{"formula": "reaction of [ReO3(OH)(H2O)] with H2O2 in water to give [ReO2(O2)(OH)(H2O)] and H2O", "case": "ligand, in any protonation state: peroxide", "xc": "LC-ωPBE-D3(BJ)/SMD//B3LYP-D4 with no outer waters", "remark": "not checked against measurements, and ωB97M-V/SMD's mean absolute error on binding constants is 8.1 log units", "base-10 logarithm of the equilibrium constant at 25 °C": -4.3}
{"formula": "aqueous ligand substitution [CrOF4(OH)]⁻ + HF → [CrOF5]⁻ + H2O", "xc": "DLPNO-CCSD(T)/CBS//B3LYP-D4 plus ωB97M-V/SMD solvation with no outer waters", "remark": "not checked against measurements, and ωB97M-V/SMD's mean absolute error on binding constants is 8.1 log units; a large T1 diagnostic", "base-10 logarithm of the equilibrium constant at 25 °C": -6.3}
{"formula": "reaction of [Si(OH)4] with C6H6O3 in water to give [Si(C6H5O3)(OH)3] and H2O", "case": "ligand, in any protonation state: maltolate", "xc": "PBE0-D3(BJ)/SMD//B3LYP-D4 with 12 explicit outer waters", "remark": "not checked against measurements, and ωB97M-V/SMD's mean absolute error on binding constants is 1.8 log units", "base-10 logarithm of the equilibrium constant at 25 °C": -2.6}
{"formula": "aqueous equilibrium [WO3(OH)]⁻ + C2H2O4 ⇌ [WO2(C2O4)(OH)(H2O)]⁻", "case": "ligand, in any protonation state: oxalate", "xc": "r2SCAN-D4/SMD//B3LYP-D4 with no outer waters", "remark": "not checked against measurements, and ωB97M-V/SMD's mean absolute error on binding constants is 8.1 log units", "base-10 logarithm of the equilibrium constant at 25 °C": 10.7}
{"formula": "aqueous equilibrium [SbCl(OH)2] + Cl⁻ + H⁺ ⇌ [SbCl2(OH)(H2O)]", "xc": "ωB97M-V/SMD//B3LYP-D4 with no outer waters and a literature proton hydration energy", "remark": "not checked against measurements, and ωB97M-V/SMD's mean absolute error on binding constants is 8.1 log units", "base-10 logarithm of the equilibrium constant at 25 °C": 4.8, "standard Gibbs energy of reaction (ΔrG°) at 25 °C [kJ/mol]": -27.4}
{"formula": "the aqueous equilibrium [NbO(O2)(OH)2(H2O)2]⁻ + H2O2 ⇌ [NbO(O2)2(H2O)2]⁻ + 2 H2O", "case": "ligand, in any protonation state: peroxide", "xc": "DLPNO-CCSD(T)/CBS//B3LYP-D4 plus ωB97M-V/SMD solvation with no outer waters", "remark": "not checked against measurements, and ωB97M-V/SMD's mean absolute error on binding constants is 8.1 log units", "base-10 logarithm of the equilibrium constant at 25 °C": 6.3}
{"formula": "reaction [WO2F4]²⁻ + HF ⇌ [WOF5(OH)]²⁻ in aqueous solution", "xc": "DLPNO-CCSD(T)/CBS//B3LYP-D4 plus ωB97M-V/SMD solvation with no outer waters", "remark": "not checked against measurements, and ωB97M-V/SMD's mean absolute error on binding constants is 8.1 log units", "base-10 logarithm of the equilibrium constant at 25 °C": -9.7}
{"formula": "the aqueous equilibrium [NbO(OH)3(H2O)2] + C3H4O4 ⇌ [NbO(C3H2O4)(OH)(H2O)2] + 2 H2O", "case": "ligand, in any protonation state: malonate", "xc": "ωB97M-V/SMD//B3LYP-D4 with 12 explicit outer waters", "remark": "not checked against measurements, and ωB97M-V/SMD's mean absolute error on binding constants is 1.8 log units", "base-10 logarithm of the equilibrium constant at 25 °C": 5.1, "standard Gibbs energy of reaction (ΔrG°) at 25 °C [kJ/mol]": -29.1}
{"formula": "aqueous ligand substitution [MoO3(OH)]⁻ + H4SiO4 → [MoO3(H3SiO4)]⁻ + H2O", "case": "ligand, in any protonation state: silicate", "xc": "DLPNO-CCSD(T)/CBS//B3LYP-D4 plus ωB97M-V/SMD solvation with no outer waters", "remark": "not checked against measurements, and ωB97M-V/SMD's mean absolute error on binding constants is 8.1 log units", "base-10 logarithm of the equilibrium constant at 25 °C": 1.6}
{"formula": "reaction [Zr(C3H2O4)(OH)2(H2O)4] + C3H4O4 ⇌ [Zr(C3H2O4)2(H2O)4] + 2 H2O in aqueous solution", "case": "ligand, in any protonation state: malonate", "xc": "PBE0-D3(BJ)/SMD//B3LYP-D4 with 12 explicit outer waters", "remark": "not checked against measurements, and ωB97M-V/SMD's mean absolute error on binding constants is 1.8 log units", "base-10 logarithm of the equilibrium constant at 25 °C": 8.0}
{"formula": "reaction of [TaO(OH)3(H2O)2] with C3H7NO2 in water to give [TaO(C3H7NO2)(OH)3(H2O)] and H2O", "case": "ligand, in any protonation state: L-alaninate", "xc": "r2SCAN-D4/SMD//B3LYP-D4 with 12 explicit outer waters", "remark": "not checked against measurements, and ωB97M-V/SMD's mean absolute error on binding constants is 1.8 log units", "base-10 logarithm of the equilibrium constant at 25 °C": 1.1}
{"formula": "the aqueous equilibrium [SbF(OH)2(H2O)] + HF ⇌ [SbF2(OH)(H2O)2]", "xc": "PBE0-D3(BJ)/SMD//B3LYP-D4 with 12 explicit outer waters", "remark": "not checked against measurements, and ωB97M-V/SMD's mean absolute error on binding constants is 1.8 log units; a structure keeps a stray imaginary mode", "base-10 logarithm of the equilibrium constant at 25 °C": 2.1}
{"formula": "the aqueous equilibrium [Ge(HO2)(OH)3(H2O)] + H2O2 ⇌ [Ge(HO2)2(OH)2(H2O)] + H2O", "case": "ligand, in any protonation state: peroxide", "xc": "ωB97M-V/C-PCM//B3LYP-D4 with no outer waters", "remark": "not checked against measurements, and ωB97M-V/SMD's mean absolute error on binding constants is 8.1 log units", "base-10 logarithm of the equilibrium constant at 25 °C": -2.8}
{"formula": "reaction [Zr(OH)4(H2O)2] + C4H6O6 ⇌ [Zr(C4H3O6)(OH)(H2O)3] + 2 H2O in aqueous solution", "case": "ligand, in any protonation state: L-tartrate", "xc": "ωB97M-V/SMD//B3LYP-D4 with no outer waters", "remark": "not checked against measurements, and ωB97M-V/SMD's mean absolute error on binding constants is 8.1 log units", "base-10 logarithm of the equilibrium constant at 25 °C": 11.7, "standard Gibbs energy of reaction (ΔrG°) at 25 °C [kJ/mol]": -66.6}
{"formula": "aqueous equilibrium [AsO2(OH)2]⁻ + C2H5NO2 + H2O ⇌ [As(C2H4NO2)(OH)5]⁻", "case": "ligand, in any protonation state: glycinate", "xc": "ωB97M-V/SMD//B3LYP-D4 with 12 explicit outer waters plus a DLPNO-CCSD(T) correction found without them", "remark": "not checked against measurements, and ωB97M-V/SMD's mean absolute error on binding constants is 1.8 log units", "base-10 logarithm of the equilibrium constant at 25 °C": -15.1}
{"formula": "[TaO(OH)3(H2O)2](aq) + H⁺(aq) + Br⁻(aq) = [TaBr(OH)4(H2O)](aq) + H2O", "xc": "ωB97M-V/C-PCM//B3LYP-D4 with no outer waters and a literature proton hydration energy", "remark": "not checked against measurements, and ωB97M-V/SMD's mean absolute error on binding constants is 8.1 log units", "base-10 logarithm of the equilibrium constant at 25 °C": 2.8}
{"formula": "the aqueous equilibrium [Ge(OH)5]⁻ + C3H4O4 ⇌ [Ge(C3H2O4)(OH)3(H2O)]⁻ + H2O", "case": "ligand, in any protonation state: malonate", "xc": "r2SCAN-D4/SMD//B3LYP-D4 with no outer waters", "remark": "not checked against measurements, and ωB97M-V/SMD's mean absolute error on binding constants is 8.1 log units", "base-10 logarithm of the equilibrium constant at 25 °C": 6.2}
{"formula": "reaction [Ge(OH)6]²⁻ + C6H8O7 ⇌ [Ge(C6H4O7)(OH)2(H2O)]²⁻ + 3 H2O in aqueous solution", "case": "ligand, in any protonation state: citrate", "xc": "PBE0-D3(BJ)/SMD//B3LYP-D4 with no outer waters", "remark": "not checked against measurements, and ωB97M-V/SMD's mean absolute error on binding constants is 8.1 log units", "base-10 logarithm of the equilibrium constant at 25 °C": 27.9}
{"formula": "the aqueous equilibrium [Zr(OH)4(H2O)2] + NH3 ⇌ [Zr(NH3)(OH)4(H2O)] + H2O", "xc": "ωB97M-V/SMD//B3LYP-D4 with 12 explicit outer waters", "remark": "not checked against measurements, and ωB97M-V/SMD's mean absolute error on binding constants is 1.8 log units", "base-10 logarithm of the equilibrium constant at 25 °C": 2.1, "standard Gibbs energy of reaction (ΔrG°) at 25 °C [kJ/mol]": -11.7}
{"formula": "aqueous ligand substitution [WO2F2(OH)(H2O)]⁻ + HF → [WO2F3(H2O)]⁻ + H2O", "xc": "ωB97M-V/SMD//B3LYP-D4 with no outer waters", "remark": "not checked against measurements, and ωB97M-V/SMD's mean absolute error on binding constants is 8.1 log units", "base-10 logarithm of the equilibrium constant at 25 °C": 6.6, "standard Gibbs energy of reaction (ΔrG°) at 25 °C [kJ/mol]": -37.9}
{"formula": "the aqueous equilibrium [Si(OH)4] + C4H6O5 ⇌ [Si(C4H4O5)(OH)2(H2O)] + H2O", "case": "ligand, in any protonation state: L-malate", "xc": "LC-ωPBE-D3(BJ)/SMD//B3LYP-D4 with no outer waters", "remark": "not checked against measurements, and ωB97M-V/SMD's mean absolute error on binding constants is 8.1 log units", "base-10 logarithm of the equilibrium constant at 25 °C": -4.0}
{"formula": "the aqueous equilibrium [SiO(OH)3]⁻ + C6H8O7 ⇌ [Si(C6H6O7)(OH)3]⁻ + H2O", "case": "ligand, in any protonation state: citrate", "xc": "LC-ωPBE-D3(BJ)/SMD//B3LYP-D4 with no outer waters", "remark": "not checked against measurements, and ωB97M-V/SMD's mean absolute error on binding constants is 8.1 log units", "base-10 logarithm of the equilibrium constant at 25 °C": 11.9}
{"formula": "reaction of [WOF4(H2O)] with HF in water to give [WF5(OH)] and H2O", "xc": "LC-ωPBE-D3(BJ)/SMD//B3LYP-D4 with no outer waters", "remark": "not checked against measurements, and ωB97M-V/SMD's mean absolute error on binding constants is 8.1 log units", "base-10 logarithm of the equilibrium constant at 25 °C": -8.4}
{"formula": "conversion of [MoO3F2(H2O)]²⁻ and HF to [MoO2F3(OH)]²⁻ and H2O in the aqueous phase", "xc": "DLPNO-CCSD(T)/CBS//B3LYP-D4 plus ωB97M-V/SMD solvation with no outer waters", "remark": "not checked against measurements, and ωB97M-V/SMD's mean absolute error on binding constants is 8.1 log units", "base-10 logarithm of the equilibrium constant at 25 °C": 6.5}
{"formula": "aqueous equilibrium [TaO(OH)4(H2O)]⁻ + C6H8O7 ⇌ [Ta(C6H5O7)(OH)3]⁻ + 3 H2O", "case": "ligand, in any protonation state: citrate", "xc": "ωB97M-V/C-PCM//B3LYP-D4 with no outer waters", "remark": "not checked against measurements, and ωB97M-V/SMD's mean absolute error on binding constants is 8.1 log units", "base-10 logarithm of the equilibrium constant at 25 °C": 22.8}
{"formula": "the aqueous equilibrium [Sn(OH)4(H2O)2] + HF ⇌ [SnF(OH)3(H2O)2] + H2O", "xc": "r2SCAN-D4/SMD//B3LYP-D4 with 12 explicit outer waters", "remark": "not checked against measurements, and ωB97M-V/SMD's mean absolute error on binding constants is 1.8 log units", "base-10 logarithm of the equilibrium constant at 25 °C": 2.6}
{"formula": "the aqueous equilibrium [MoO4]²⁻ + C2H4O2 ⇌ [MoO3(C2H3O2)(OH)]²⁻", "case": "ligand, in any protonation state: acetate", "xc": "PBE0-D3(BJ)/SMD//B3LYP-D4 with no outer waters", "remark": "not checked against measurements, and ωB97M-V/SMD's mean absolute error on binding constants is 8.1 log units", "base-10 logarithm of the equilibrium constant at 25 °C": -3.3}
{"formula": "aqueous ligand substitution [TeOF2(OH)3]⁻ + HF → [TeOF3(OH)2]⁻ + H2O", "xc": "ωB97M-V/SMD//B3LYP-D4 with 12 explicit outer waters plus a DLPNO-CCSD(T) correction found without them", "remark": "not checked against measurements, and ωB97M-V/SMD's mean absolute error on binding constants is 1.8 log units", "base-10 logarithm of the equilibrium constant at 25 °C": 2.2}
{"formula": "reaction [TaO(OH)3(H2O)2] + C2H5NO2 ⇌ [TaO(C2H4NO2)(OH)2(H2O)] + 2 H2O in aqueous solution", "case": "ligand, in any protonation state: glycinate", "xc": "r2SCAN-D4/SMD//B3LYP-D4 with no outer waters", "remark": "not checked against measurements, and ωB97M-V/SMD's mean absolute error on binding constants is 8.1 log units", "base-10 logarithm of the equilibrium constant at 25 °C": 5.0}
{"formula": "reaction of [Ta(C3H2O4)(OH)3(H2O)] with C3H4O4 in water to give [Ta(C3H2O4)(C3H3O4)(OH)2(H2O)] and H2O", "case": "ligand, in any protonation state: malonate", "xc": "r2SCAN-D4/SMD//B3LYP-D4 with 12 explicit outer waters", "remark": "not checked against measurements, and ωB97M-V/SMD's mean absolute error on binding constants is 1.8 log units", "base-10 logarithm of the equilibrium constant at 25 °C": -1.7}
{"formula": "the aqueous equilibrium [VO2(H2O)4]⁺ + C2H4O2 ⇌ [VO2(C2H4O2)(H2O)3]⁺ + H2O", "case": "ligand, in any protonation state: acetate", "xc": "DLPNO-CCSD(T)/CBS//B3LYP-D4 plus ωB97M-V/SMD solvation with no outer waters", "remark": "not checked against measurements, and ωB97M-V/SMD's mean absolute error on binding constants is 8.1 log units", "base-10 logarithm of the equilibrium constant at 25 °C": -1.5}
{"formula": "uptake of dissolved HF by the aqueous [VOF2(HF)(H2O)2]⁺ cation to form [VOF2(HF)2(H2O)]⁺ with loss of one H2O", "xc": "LC-ωPBE-D3(BJ)/SMD//B3LYP-D4 with no outer waters", "remark": "not checked against measurements, and ωB97M-V/SMD's mean absolute error on binding constants is 8.1 log units", "base-10 logarithm of the equilibrium constant at 25 °C": -11.1}